DFT results

compound & space group & functional & θD from elastic constants [K] \\
\hline
Ti3Ge4Si2 & C222, No. 21 & PBEsol & 560.9 \\
Ag3CsBr4 & Pm-3m, No. 221 & PET-OMAD-S (machine-learned potential) & 126.5 \\